The reaction In-O-H* + ZnEt2 → In-O-ZnEt* + C2H6 (next cycle's ligand exchange; following O-H* + InMe3 → O-InMe2* + CH4 and then O-InMe2* + H2O → O-InMe(OH)* + CH4 and then O-InMe(OH)* + H2O → O-In(OH)2* + CH4; the grafted In is bonded to one O and one OH of the surface) on α-cristobalite SiO₂(101) with a single-silanol surface concentration of 4.9 × 10¹⁴ cm⁻² (A_cell = 1.63 nm²) was studied in RPBE//r2SCAN+rVV10 (remark: r2SCAN+rVV10 missed its lab check on barriers; other bonds change too; the starting surface has a lower form), where its reverse barrier (from the adsorbed products) equals 1.89 eV.